HSEsol predicts that SnZn$_{2}$Se$_{2}$S$_{2}$ (P2, monoclinic) has an E$_{onset}$ (α = 10 μm⁻¹) of 3.018 eV, a reflectance (589 nm) of 21.38 %, an index of refraction at 589 nm of 2.713, an extinction coefficient at 589 nm of 0.132, an index of refraction at 193 nm of 2.410 and an extinction coefficient at 193 nm of 1.902. As measured, Pb2MoO5 (C2/m) has a refractive index of 2.18 (single crystal, at 633 nm). rev-vdW-DF2 predicts that dilead molybdate (I4mm, tetragonal) has an E$_{onset}$ (α = 10 μm⁻¹) of 2.421 eV, a reflectance (589 nm) of 22.59 %, an index of refraction at 589 nm of 2.812, an extinction coefficient at 589 nm of 0.000, an index of refraction at 193 nm of 2.376 and an extinction coefficient at 193 nm of 1.661. hybrid DFT (HSE06) predicts that ordered MgAs$_{0.5}$Sb$_{1.5}$ (Cmc2$_{1}$, orthorhombic) has an E$_{onset}$ (α = 10 μm⁻¹) of 1.173 eV, a reflectance (589 nm) of 30.30 %, an index of refraction at 589 nm of 3.020, an extinction coefficient at 589 nm of 1.082, an index of refraction at 193 nm of 1.397 and an extinction coefficient at 193 nm of 2.169. DFT-PBEsol gives KAsF$_{4}$ (C2, monoclinic) an E$_{onset}$ (α = 10 μm⁻¹) of 4.918 eV, a reflectance (589 nm) of 5.412 %, an index of refraction at 589 nm of 1.606, an extinction coefficient at 589 nm of 0.000, an index of refraction at 193 nm of 2.261 and an extinction coefficient at 193 nm of 0.220. hybrid DFT (HSE06) predicts that Zn4AsP7 (P1) has an E$_{onset}$ (α = 10 μm⁻¹) of 2.921 eV, a reflectance (589 nm) of 28.16 %, an index of refraction at 589 nm of 3.262, an extinction coefficient at 589 nm of 0.000, an index of refraction at 193 nm of 2.395 and an extinction coefficient at 193 nm of 2.711. DFT (r2SCAN) predicts that Sr$_{3}$Al$_{3}$Ge$_{2}$NbO$_{14}$ (P321, trigonal) has an E$_{onset}$ (α = 10 μm⁻¹) of 4.494 eV, a reflectance (589 nm) of 9.161 %, an index of refraction at 589 nm of 1.868, an extinction coefficient at 589 nm of 0.000, an index of refraction at 193 nm of 1.954 and an extinction coefficient at 193 nm of 0.550. DFT (LDA) predicts that SnSiC$_{4}$N$_{8}$ (P$\bar{4}$3m, cubic) has an E$_{onset}$ (α = 10 μm⁻¹) of 4.589 eV, a reflectance (589 nm) of 6.767 %, an index of refraction at 589 nm of 1.703, an extinction coefficient at 589 nm of 0.000, an index of refraction at 193 nm of 0.956 and an extinction coefficient at 193 nm of 1.012. hybrid DFT (HSE06) gives BaCuAgO2 (C2/c) an E$_{onset}$ (α = 10 μm⁻¹) of 3.571 eV, a reflectance (589 nm) of 15.75 %, an index of refraction at 589 nm of 2.316, an extinction coefficient at 589 nm of 0.000, an index of refraction at 193 nm of 1.961 and an extinction coefficient at 193 nm of 1.248. DFT-PBEsol predicts that SnIn$_{2}$SiO$_{6}$ (P31m, trigonal) has an E$_{onset}$ (α = 10 μm⁻¹) of 3.101 eV, a reflectance (589 nm) of 15.16 %, an index of refraction at 589 nm of 2.245, an extinction coefficient at 589 nm of 0.234, an index of refraction at 193 nm of 1.906 and an extinction coefficient at 193 nm of 0.825. DFT (r2SCAN) predicts that Cs2Sr4BiSbO10 (C2/m) has an E$_{onset}$ (α = 10 μm⁻¹) of 3.116 eV, a reflectance (589 nm) of 12.05 %, an index of refraction at 589 nm of 2.063, an extinction coefficient at 589 nm of 0.000, an index of refraction at 193 nm of 1.870 and an extinction coefficient at 193 nm of 0.690. Experiment gives AgGaS2 (chalcopyrite, I-42d) a refractive index of 2.4 (mid-infrared). SCAN gives AgGaS2 (I4/mcm) an E$_{onset}$ (α = 10 μm⁻¹) of 2.781 eV, a reflectance (589 nm) of 24.31 %, an index of refraction at 193 nm of 2.229 and an extinction coefficient at 193 nm of 1.759. DFT (LDA) gives Ca$_{6}$Si$_{2}$NF (Fm$\bar{3}$m, cubic) an E$_{onset}$ (α = 10 μm⁻¹) of 0.874 eV, a reflectance (589 nm) of 42.03 %, an index of refraction at 589 nm of 3.542, an extinction coefficient at 589 nm of 1.952, an index of refraction at 193 nm of 0.777 and an extinction coefficient at 193 nm of 1.273. r2SCAN0 predicts that Sc4Si3GeO14 (R-3m) has an E$_{onset}$ (α = 10 μm⁻¹) of 7.477 eV, a reflectance (589 nm) of 9.436 %, an index of refraction at 589 nm of 1.887, an extinction coefficient at 589 nm of 0.000, an index of refraction at 193 nm of 2.195 and an extinction coefficient at 193 nm of 0.000. mBJ predicts that ordered Sn$_{0.125}$Ge$_{0.25}$Si$_{0.625}$ (I$\bar{4}$2m, tetragonal) has an E$_{onset}$ (α = 10 μm⁻¹) of 2.556 eV, a reflectance (589 nm) of 37.01 %, an index of refraction at 589 nm of 4.106, an extinction coefficient at 589 nm of 0.047, an index of refraction at 193 nm of 0.998 and an extinction coefficient at 193 nm of 2.587. DFT-PBEsol predicts that InMg$_{2}$NaSe$_{4}$ (Ama2, orthorhombic) has an E$_{onset}$ (α = 10 μm⁻¹) of 2.662 eV, a reflectance (589 nm) of 20.86 %, an index of refraction at 589 nm of 2.659, an extinction coefficient at 589 nm of 0.230, an index of refraction at 193 nm of 1.948 and an extinction coefficient at 193 nm of 1.632. DFT-PBEsol gives InAuZr (F$\bar{4}$3m, cubic) an E$_{onset}$ (α = 10 μm⁻¹) of 1.125 eV, a reflectance (589 nm) of 56.22 %, an index of refraction at 589 nm of 4.922, an extinction coefficient at 589 nm of 3.147 and an extinction coefficient at 193 nm of 2.219. DFT-PBEsol gives ZrCd$_{2}$O$_{4}$ (P4$_{3}$22, tetragonal) an E$_{onset}$ (α = 10 μm⁻¹) of 3.241 eV, a reflectance (589 nm) of 17.07 %, an index of refraction at 589 nm of 2.408, an extinction coefficient at 589 nm of 0.020, an index of refraction at 193 nm of 1.962 and an extinction coefficient at 193 nm of 1.080. hybrid DFT (HSE06) gives Rh$_{2}$P$_{2}$SeS (P2$_{1}$, monoclinic) an E$_{onset}$ (α = 10 μm⁻¹) of 2.547 eV, a reflectance (589 nm) of 37.97 %, an index of refraction at 589 nm of 4.211, an extinction coefficient at 589 nm of 0.001, an index of refraction at 193 nm of 2.080 and an extinction coefficient at 193 nm of 2.130. mBJ predicts that RhPS (P2$_{1}$3, cubic) has an E$_{onset}$ (α = 10 μm⁻¹) of 2.300 eV, a reflectance (589 nm) of 43.32 %, an index of refraction at 589 nm of 4.851, an extinction coefficient at 589 nm of 0.029, an index of refraction at 193 nm of 1.965 and an extinction coefficient at 193 nm of 2.281. DD-r2SCANH gives TiZrMg$_{2}$O$_{6}$ (R3, rhombohedral) an E$_{onset}$ (α = 10 μm⁻¹) of 6.233 eV, a reflectance (589 nm) of 10.68 %, an index of refraction at 589 nm of 1.971, an extinction coefficient at 589 nm of 0.000, an index of refraction at 193 nm of 3.017 and an extinction coefficient at 193 nm of 0.485. DFT-PBEsol gives Lu4Te3S2O2 (C2) (remark: doubtful: the k-mesh, or the interpolation on it, may be too coarse) an E$_{onset}$ (α = 10 μm⁻¹) of 1.074 eV, a reflectance (589 nm) of 23.25 %, an index of refraction at 589 nm of 2.606 and an extinction coefficient at 589 nm of 0.761. hybrid DFT (HSE06) predicts that Rb2LiSb (Cmcm, orthorhombic) has an E$_{onset}$ (α = 10 μm⁻¹) of 2.282 eV, a reflectance (589 nm) of 26.64 %, an index of refraction at 589 nm of 3.110, an extinction coefficient at 589 nm of 0.255, an index of refraction at 193 nm of 1.048 and an extinction coefficient at 193 nm of 0.960. DFT (r2SCAN) predicts that LiTiRhPb (F-43m) has an E$_{onset}$ (α = 10 μm⁻¹) of 1.505 eV, a reflectance (589 nm) of 57.64 %, an index of refraction at 589 nm of 4.902, an extinction coefficient at 589 nm of 3.384, an index of refraction at 193 nm of 1.403 and an extinction coefficient at 193 nm of 2.052. DFT (r2SCAN) gives ordered Zn$_{0.2}$Cd$_{0.8}$Se (I$\bar{4}$, tetragonal) an E$_{onset}$ (α = 10 μm⁻¹) of 2.800 eV, a reflectance (589 nm) of 21.68 %, an index of refraction at 589 nm of 2.709, an extinction coefficient at 589 nm of 0.279, an index of refraction at 193 nm of 1.791 and an extinction coefficient at 193 nm of 1.737. DFT (r2SCAN) gives ZrHfSi$_{2}$O$_{8}$ (I$\bar{4}$m2, tetragonal) an E$_{onset}$ (α = 10 μm⁻¹) of 5.771 eV, a reflectance (589 nm) of 10.46 %, an index of refraction at 589 nm of 1.956, an extinction coefficient at 589 nm of 0.000, an index of refraction at 193 nm of 2.532 and an extinction coefficient at 193 nm of 0.555. DFT (LDA) gives SiSTe (P2$_{1}$/c, monoclinic) an E$_{onset}$ (α = 10 μm⁻¹) of 2.160 eV, a reflectance (589 nm) of 31.68 %, an index of refraction at 589 nm of 3.525, an extinction coefficient at 589 nm of 0.407, an index of refraction at 193 nm of 1.942 and an extinction coefficient at 193 nm of 1.943. TASK predicts that CsRb2Na15As6 (P31m) has an E$_{onset}$ (α = 10 μm⁻¹) of 2.793 eV, a reflectance (589 nm) of 17.55 %, an index of refraction at 589 nm of 2.429, an extinction coefficient at 589 nm of 0.163, an index of refraction at 193 nm of 1.579 and an extinction coefficient at 193 nm of 1.385. DFT (r2SCAN) gives ordered MgTe$_{0.25}$Se$_{0.75}$ (Pm$\bar{3}$m, cubic) an E$_{onset}$ (α = 10 μm⁻¹) of 3.804 eV, a reflectance (589 nm) of 21.10 %, an index of refraction at 589 nm of 2.699, an extinction coefficient at 589 nm of 0.005, an index of refraction at 193 nm of 2.284 and an extinction coefficient at 193 nm of 1.951. hybrid DFT (HSE06) predicts that La2OSe2 (Cmcm) has an E$_{onset}$ (α = 10 μm⁻¹) of 3.014 eV, a reflectance (589 nm) of 23.67 %, an index of refraction at 589 nm of 2.895, an extinction coefficient at 589 nm of 0.003, an index of refraction at 193 nm of 2.361 and an extinction coefficient at 193 nm of 1.911. r2SCAN0 gives CaH4O2BrCl (Cm) an E$_{onset}$ (α = 10 μm⁻¹) of 7.853 eV, a reflectance (589 nm) of 4.604 %, an index of refraction at 589 nm of 1.546, an extinction coefficient at 589 nm of 0.000, an index of refraction at 193 nm of 1.738 and an extinction coefficient at 193 nm of 0.000. As measured, BeO (bromellite, P63mc) has a refractive index of 1.728 (single crystal, birefringent). mBJ predicts that β-beryllium oxide has an E$_{onset}$ (α = 10 μm⁻¹) of 10.07 eV, a reflectance (589 nm) of 4.959 %, an index of refraction at 589 nm of 1.573, an extinction coefficient at 589 nm of 0.000, an index of refraction at 193 nm of 1.655 and an extinction coefficient at 193 nm of 0.000. HLE16 gives Al2Ga2TeSeS2 (Cm, monoclinic) an E$_{onset}$ (α = 10 μm⁻¹) of 3.312 eV, a reflectance (589 nm) of 21.12 %, an index of refraction at 589 nm of 2.701, an extinction coefficient at 589 nm of 0.009, an index of refraction at 193 nm of 2.012 and an extinction coefficient at 193 nm of 2.276.